Calculated properties

Q: What does r²SCAN+rVV10 with HSE06 band edges give for an I4/mmm TaNi₂(110)/Fm-3m MgSe(100) stack (remark: this method failed a lab check: a barrier's change between two metals on one substrate)?
A: The electron barrier height is 0.275 eV and the hole barrier height is 2.26 eV.

Task: estimate the r²SCAN+rVV10 result for Pa₂VS₆ (C2/m).
Answer: volume 20.2 Å3/atom

Q: What does r²SCAN+rVV10 give for the 2D heterostructure MoₓW₁₋ₓTe₂ (x = 0.5)/PtSe₂?
A: The interlayer binding energy per unit area is 16.2 meV Å⁻², the interlayer distance is 3.65 Å and the interface dipole Δ is -0.197 eV.

Q: What does r²SCAN+rVV10 give for Cd₂AsBr (I-42d)?
A: The modulus of elasticity in shear is 8 GPa and the Young's modulus E is 23 GPa.

Task: estimate the r²SCAN+rVV10 result for Pm-3m SrMg(110) on top of Fm-3m Cu(110).
Answer: interface separation energy 2.30 J m⁻², closest atomic contact across the interface 2.60 Å and contact potential difference (CPD) -1.55 eV

Task: estimate the HSE06 with r²SCAN's spin-orbit shift result for the 2D heterostructure HfS₂/PbI₂.
Answer: calculated E_g(PbI₂) 2.54 eV and calculated E_g(HfS₂) 2.01 eV

Q: What does r²SCAN give for BaSnSi₃O₉ (P-6c2)?
A: The net spin moment is 0.00 μB/atom.

Task: estimate the r²SCAN result for Ca2Ga2Se2S3 (P-3m1).
Answer: calculated direct band gap 1.29 eV